Computed values

HSE06 with r2SCAN's spin-orbit shift run on Mo0.5W0.5Te2 on WSSe finished: calculated Eg(WSSe) = 1.904 eV, calculated Eg(Mo0.5W0.5Te2) = 1.286 eV